Calculated properties

IrCoAl₄ (P4/mmm)
functional: DFT (LDA)
remark: without LO-TO splitting
ω_max(Γ): 432 cm-1

ordered Ta₁.₅Nb₀.₅O₅ (Cm), +1.5% biaxial strain in the (100) plane
functional: PET-OMat-S (machine-learned potential)
average volume per atom: 14.4 Å³ per atom

HfTi3O8 (P2)
functional: GFN1-xTB (tight binding)
calculated lowest direct band-gap energy E_dir: 1.801 eV

ordered MoS₀.₅Te₁.₅ (P3m1)
functional: DFT (LDA)
remark: doubtful: the gap is so narrow that the bands may be inverted
CBM effective mass: 0.82 mₑ

cubic lanthanum aluminium oxide (Pm3̄m), +1.6% biaxial strain in the (001) plane, other dimensions held
functional: r2SCAN+D4
calculated energy gap: 3.81 eV
expt.: unstrained LaAlO3 (amorphous): band gap 5.6 eV

Ti5NbO10 (Amm2)
functional: DFT-r2SCAN
calculated energy gap: 0.00 eV

Y₃Sc₂In₃N₈ (Cm), +3% biaxial strain in the (010) plane
functional: DFT-r2SCAN
remark: doubtful
strain energy per atom: 26.44 meV per atom

zinc germanium dinitride (P3m1)
functional: DFT-PBEsol
ΔE (vs. P21/c phase): 115.4 meV per atom

chromium(III) nitride (I4/mmm), -2.4% uniaxial strain along [110]
functional: DFT-PBEsol
average DOS within approximately ±0.4 eV of the Fermi level: 0.645 states/eV per atom

Li2PbTa2O7 (I4/mmm)
functional: SevenNet-0 (machine-learned potential)
bulk modulus B_0: 109 GPa

Ti₂PdZn (P4/mmm), -1% biaxial strain in the (001) plane
functional: PET-OMAD-S (machine-learned potential)
remark: doubtful: it relaxed to a cell whose proportions differ from the given one's by over 8%; without LO-TO splitting
ω_max(Γ): 265 cm-1

Tl2MnGeTe4 (I-42m)
functional: MS2
magnetization M: 0.00 μB/atom